GeRhSr [P4/nmm] by r2SCAN+rVV10 => volume-normalized absorption cross section of a small nanosphere in water (400–700 nm) 23 μm²/μm³, volume-normalized absorption cross section of a small nanosphere in water (700–1350 nm) 8.2 μm²/μm³
Cr<sub>4</sub>HgSe<sub>8</sub> [F-43m] by r2SCAN + SOC => spin contribution to the magnetization 0.41 T
AgAsMg [Pnma] by r2SCAN => EFG tensor eigenvalue V<sub>zz</sub> for As 8.53 ×10²¹ V/m², As quadrupolar asymmetry parameter η<sub>Q</sub> 0.29, As quadrupolar coupling constant C<sub>Q</sub> (absolute value) 64.2 MHz, highest zero-field quadrupole resonance frequency of the As nuclei 32.5 MHz
Ag<sub>5</sub>Ga<sub>2</sub>Zn<sub>2</sub> [P-1] by r2SCAN => elastic constant C<sub>45</sub> -5.0 GPa, elastic constant C<sub>46</sub> 6.3 GPa, elastic constant C<sub>56</sub> -4.7 GPa